Computed values

Crystal	Space group	System	Functional	Remark	Result	experimental value
Mn2RhCo	Fm-3m	-	SevenNet-0 (machine-learned potential)	-	Voigt–Reuss–Hill shear modulus 64.73 GPa; VRH Young's modulus 176.6 GPa; second-order elastic constant C11 280.1 GPa; second-order elastic constant C12 184.2 GPa; second-order elastic constant C44 79.15 GPa; VRH Poisson's ratio 0.364	-
Mg2Zn4SSe5	P3m1	-	MACE-MPA-0+D3(BJ) (machine-learned potential)	-	Voigt–Reuss–Hill shear modulus 21.85 GPa; VRH Young's modulus 58.42 GPa; second-order elastic constant C11 90.47 GPa; second-order elastic constant C12 47.23 GPa; second-order elastic constant C13 37.66 GPa; second-order elastic constant C33 111.7 GPa	-
AgBiF4	R-3m	-	DFT-LDA	-	Voigt–Reuss–Hill shear modulus 24.84 GPa; VRH Young's modulus 67.85 GPa; second-order elastic constant C11 150.4 GPa; second-order elastic constant C12 79.85 GPa; second-order elastic constant C13 60.29 GPa	-
MnAl2TiO6	R3	-	PET-OMat-S (machine-learned potential)	-	Voigt–Reuss–Hill shear modulus 87.60 GPa; VRH Young's modulus 226.8 GPa; second-order elastic constant C11 331.5 GPa; second-order elastic constant C12 145.5 GPa; second-order elastic constant C13 99.69 GPa; second-order elastic constant C33 309.4 GPa	-
La2NiTiO6	P4/mmm	-	CHGNet 0.3.0 (machine-learned potential)	-	Voigt–Reuss–Hill shear modulus 52.64 GPa; VRH Young's modulus 142.7 GPa; second-order elastic constant C11 296.1 GPa; second-order elastic constant C12 101.9 GPa; second-order elastic constant C13 105.8 GPa; second-order elastic constant C33 261.9 GPa	-
SnSi3	P-4m2	on the lattice of GeSi3	PET-MAD-S 1.6 (machine-learned potential)	-	Voigt–Reuss–Hill shear modulus 39.02 GPa; VRH Young's modulus 105.8 GPa; second-order elastic constant C11 183.3 GPa; second-order elastic constant C12 81.00 GPa; second-order elastic constant C13 103.6 GPa; second-order elastic constant C33 157.0 GPa	-
magnesium tin nitride (MgSnN2)	P-6m2	-	MACE-MPA-0 (machine-learned potential)	-	Voigt–Reuss–Hill shear modulus 54.66 GPa; VRH Young's modulus 143.2 GPa; second-order elastic constant C11 164.9 GPa; second-order elastic constant C12 113.5 GPa; second-order elastic constant C13 79.77 GPa; second-order elastic constant C33 258.9 GPa	-
Janus SnSSe	P3m1	-	rev-vdW-DF2	-	Voigt–Reuss–Hill shear modulus 19.73 GPa; VRH Young's modulus 49.62 GPa; second-order elastic constant C11 105.3 GPa; second-order elastic constant C12 29.32 GPa; second-order elastic constant C13 17.88 GPa	-
GeS2O6	P21/c	-	MACE-MPA-0 (machine-learned potential)	-	Voigt–Reuss–Hill shear modulus 24.99 GPa; VRH Young's modulus 63.25 GPa; VRH Poisson's ratio 0.265; polycrystalline longitudinal sound velocity 5.073 km/s; transverse elastic wave velocity in the polycrystal 2.866 km/s; Debye temperature (elastic) 392.7 K	-
MgZnSn2O6	R3	-	MACE-MPA-0 (machine-learned potential)	-	Voigt–Reuss–Hill shear modulus 57.73 GPa; VRH Young's modulus 153.1 GPa; second-order elastic constant C11 269.2 GPa; second-order elastic constant C12 125.2 GPa; second-order elastic constant C13 84.12 GPa; second-order elastic constant C33 215.8 GPa	-
TiCu	P-6m2	-	EAM (force field)	doubtful: it relaxed to a cell whose proportions differ from the given one's by over 8%	Voigt–Reuss–Hill shear modulus 33.44 GPa; VRH Young's modulus 89.95 GPa; second-order elastic constant C11 137.1 GPa; second-order elastic constant C12 93.71 GPa; second-order elastic constant C13 55.80 GPa; second-order elastic constant C33 184.6 GPa	TiCu (amorphous): Young's modulus = 98.1 GPa
thallium lead iodide (TlPbI3)	Pm-3m	on the lattice of CsPbI3	DFT (PBE)	-	Voigt–Reuss–Hill shear modulus 4.99 GPa; VRH Young's modulus 13.30 GPa; second-order elastic constant C11 32.32 GPa; second-order elastic constant C12 3.75 GPa; second-order elastic constant C44 2.01 GPa	-